crystal, symmetry, case, method, remark, result
MgO, Fm-3m, "Hf on Mg's site, charge +1, 1 unpaired electron, no free-carrier scattering, 1e20 defects/cm³", PBEsol (partly with r²SCAN force constants) + T-matrix and Boltzmann transport, the same calculation in r2SCAN missed its lab check on dopants that give free carriers; the defect's scattering is probably a little low; leaves out scattering by the defect's spin or reorientation; the force constants are rough; sensitive to a small gap between the defect's levels, lattice thermal conductivity at 300 K (with only the defect's force-constant change) 36.0 W/(m K)
the reaction AlH2(dmap)* → AlH(dmap)* + H* on Al/Cu-terminated η2-CuAl(001) (axes b < c < a), -, dmap: 1-dimethylamino-2-propoxide, optB88-vdW//rev-vdW-DF2, this method puts whole depositions too far uphill, reaction energy (each species adsorbed separately) 0.19 eV